Calculated properties

Task: estimate the rev-vdW-DF2 result for the band of the antisymmetric C-H stretch of CH3 bonded to Si (18 modes per cell) on CH3–Si(111) with one CH3 on every atop site (slab model with a cell area of 1.2 nm²) (remark: not checked against measurements).
Answer: IR intensity per cell from the dynamic dipole normal to the surface 0.3 km/mol

Task: estimate the PBEsol result for the band of the O-H stretch of hydrogen-bonded OH bonded to Hf and Si (one mode per cell) at the reacting site before the step O-HfCl3* + H2S → O-HfCl2(SH)* + HCl (earlier: HfCl4 binds at O-H and loses Cl as HCl) on α-cristobalite SiO2(101) slab bearing 4.9 single silanols (≡Si-OH) per square nanometer of surface (slab model with a cell area of 1.6 nm²) (remark: not checked against measurements; rough, from few k-points).
Answer: I_IR per cell (in-plane, x + y) 920 km/mol